Computed values

compound  system  theory  remark  result
amorphous InGaZnO4 with 6.9 OH per nm²  C atom (in C3H8AlO2; bonded to H, O and 2 C) of the adsorbed product of the step O-AlMe(OiPr)* + H2O → O-Al(OH)(OiPr)* + CH4 (earlier: AlMe2(OiPr) monomer binds at O-H and loses Me as CH4), coverage 0.86 per nm²  PBEsol ΔSCF on r2SCAN+rVV10 geometries  not checked against measurements; one small patch, and a learned potential made the glass; the surface is metastable, as it has a lower form; the product may have lower forms  C 1s XPS chemical shift vs. C bonded to H, O and 2 C in gaseous dimethylaluminium isopropoxide -0.54 eV
bare Mo(110)  C atom (bonded to 2 O and C, and to Mo of the surface) of intact adsorbed tBuCOOH, coverage 0.89 per nm²  PBEsol ΔSCF on r2SCAN+rVV10 geometries  not checked against measurements  core-level C 1s binding-energy shift (relative to C bonded to 2 O and C in gaseous tBuCOOH, after adding the adsorbate-free surface's work function) -3.20 eV
dehydrated amorphous SiO2 with strained, exposed Si sites and 1.4 free OH/nm²  C atom (bonded to 3 H and O; one of 4 alike) of intact adsorbed Hf(OMe)4, at a coverage of 0.69/nm²  PBEsol ΔSCF on r2SCAN+rVV10 geometries  not checked against measurements; one small patch, and a learned potential made the glass; the surface is metastable, as it has a lower form; at best metastable, as a reacted form is lower  C 1s binding energy shift relative to C bonded to 3 H and O in gas-phase Hf(OMe)4 0.76 eV
pristine TiN (100) facet  C atom (bonded to 3 H and O) of intact adsorbed SiMe3(OMe), at a coverage of 0.86/nm²  PBEsol ΔSCF on r2SCAN+rVV10 geometries  not checked against measurements; the hole is probably overscreened in this small cell  core-level C 1s binding-energy shift (relative to C bonded to 3 H and O in gaseous SiMe3(OMe), after adding the adsorbate-free surface's work function) -1.64 eV
bare Si(100) in the p(2×2) buckled-dimer reconstruction  C atom (bonded to H, O and 2 C) of intact adsorbed iPrOH, at a coverage of 0.85/nm²  PBEsol ΔSCF on r2SCAN+rVV10 geometries  not checked against measurements; less sure, as electrons probably drifted into a level that the hole pulls down  core-level C 1s binding-energy shift (relative to C bonded to H, O and 2 C in gaseous iPrOH) -0.02 eV
SiO2 on polar 4H-SiC surfaces  C atom (bonded to 1 H at 1.12 Å and 3 Si at 1.91 to 1.96 Å; bonded to the added H; 0.5 Å into the 4H-SiC from the interface at the C face (000-1) of 4H-SiC) at interstitial H (charge +1; at the interface at the C face (000-1) of 4H-SiC) in a stack  r2SCAN ΔSCF on HSE06 geometries  atoms' shifts narrowly missed their lab check; one small model of the interface  C 1s BE shift vs. the same atom without the defect 1.77 eV
uncovered (110) face of tungsten  C atom (bonded to 2 H and 2 C) of intact adsorbed EtCOOH, at a coverage of 0.88/nm²  r2SCAN ΔSCF on r2SCAN+rVV10 geometries  not checked against measurements  core-level C 1s binding-energy shift (relative to C bonded to 2 H and 2 C in gaseous EtCOOH, after adding the adsorbate-free surface's work function) -1.54 eV; initial-state part of the C 1s shift (relative to C bonded to 2 H and 2 C in gaseous EtCOOH, after adding the adsorbate-free surface's work function) 0.61 eV; final-state (screening) part of the C 1s shift (relative to C bonded to 2 H and 2 C in gaseous EtCOOH, after adding the adsorbate-free surface's work function) -2.15 eV
(0001) face of ruthenium with 25% of its hcp hollows filled by oxygen in a 2×2 superstructure  C atom (bonded to 2 H, C and S) of intact adsorbed EtSH, at a coverage of 0.99/nm²  PBEsol ΔSCF on r2SCAN+rVV10 geometries  not checked against measurements  core-level C 1s binding-energy shift (relative to C bonded to 2 H, C and S in gaseous EtSH, after adding the adsorbate-free surface's work function) -1.40 eV
pristine AlN (10-10) facet  C atom (bonded to 3 H and O) of intact adsorbed MeOH, at a coverage of 1.08/nm²  PBEsol ΔSCF on r2SCAN+rVV10 geometries  not checked against measurements; at best metastable, as a reacted form is lower  binding-energy shift of the C 1s XPS peak relative to C attached to 3 H and one O in gaseous methyl alcohol -0.35 eV
am-Al2O3 with a surface OH concentration of 7.2 per nm²  C atom (bonded to 3 H and N) of intact adsorbed HNEtMe, at a coverage of 0.90/nm²  PBEsol ΔSCF on r2SCAN+rVV10 geometries  not checked against measurements; one small patch, and a learned potential made the glass; the surface is metastable, as it has a lower form  core-level C 1s binding-energy shift (relative to C bonded to 3 H and N in gaseous HNEtMe) -0.05 eV
uncovered (111) face of rhodium  C atom (bonded to H, 2 C and Ru; C-C 1.41 to 1.43 Å, C-Ru 2.28 Å; one of 3 alike) of intact adsorbed Ru(EtCp)2, at a coverage of 1.01/nm²  r2SCAN ΔSCF on r2SCAN+rVV10 geometries  not checked against measurements; partly dissociated, with a bond stretched by over 18%  C 1s binding energy shift relative to C bonded to H, 2 C and Ru in gas-phase Ru(EtCp)2 (1.43, 1.43 and 2.18 Å from its heavy neighbors), with the adsorbate-free surface's work function added -0.10 eV; initial-state part of the C 1s shift (relative to C bonded to H, 2 C and Ru in gaseous Ru(EtCp)2, 1.43, 1.43 and 2.18 Å from its heavy neighbours, after adding the adsorbate-free surface's work function) 2.04 eV; final-state (screening) part of the C 1s shift (relative to C bonded to H, 2 C and Ru in gaseous Ru(EtCp)2, 1.43, 1.43 and 2.18 Å from its heavy neighbours, after adding the adsorbate-free surface's work function) -2.14 eV
bare β-Si3N4 (0001) surface  C atom (bonded to 3 H and N; one of 2 alike) of intact adsorbed HNMe2, at a coverage of 0.67/nm²  PBEsol ΔSCF on r2SCAN+rVV10 geometries  not checked against measurements; the surface is metastable, as it has a lower form  core-level C 1s binding-energy shift (relative to C bonded to 3 H and N in gaseous HNMe2) 0.26 eV
pristine RuAl (110) facet  C atom (bonded to 3 H and C; one of 3 alike) of intact adsorbed tBuNH2, at a coverage of 1.00/nm²  r2SCAN ΔSCF on r2SCAN+rVV10 geometries  not checked against measurements  core-level C 1s binding-energy shift (relative to C bonded to 3 H and C in gaseous tBuNH2, after adding the adsorbate-free surface's work function) -0.91 eV; initial-state part of the C 1s shift (relative to C bonded to 3 H and C in gaseous tBuNH2, after adding the adsorbate-free surface's work function) 1.52 eV; final-state (screening) part of the C 1s shift (relative to C bonded to 3 H and C in gaseous tBuNH2, after adding the adsorbate-free surface's work function) -2.43 eV
Ir(111) slab with a p(2×2) array of O adatoms in threefold fcc positions (¼ monolayer)  C atom (in CH3; bonded to 3 H, and to Ir of the surface; one of 2 alike) of reacted GaMe3 (split into CH3Ga (on Ir) and 2 × CH3 (on Ir)), at a coverage of 0.98/nm²  RPBE ΔSCF on r2SCAN+rVV10 geometries  not checked against measurements; other products may be lower  chemical shift ΔEb of the C 1s core level, vacuum-referenced by adding the adsorbate-free surface's work function, relative to C bound to 3 H and Ga in an isolated Ga(CH3)3 molecule -1.32 eV
pristine (-111) facet of m-ZrO2  C atom (bonded to 2 H, O and C) of intact adsorbed EtOH, at a coverage of 0.75/nm²  HSE06 ΔSCF on r2SCAN+rVV10 geometries  not checked against measurements  core-level C 1s binding-energy shift (relative to C bonded to 2 H, O and C in gaseous EtOH) -0.50 eV
bare CoSi2(111), ending in a Si-Co-Si trilayer  C atom (in CH3; bonded to 3 H, and to Si of the surface) of reacted AlHMe2 (split into CH3Al (on Co and Si), H (on Co and Si) and CH3 (on Si)), coverage 0.91 per nm²  RPBE ΔSCF on r2SCAN+rVV10 geometries  not checked against measurements; other products may be lower  core-level C 1s binding-energy shift (relative to C bonded to 3 H and Al in gaseous AlHMe2, after adding the adsorbate-free surface's work function) -1.28 eV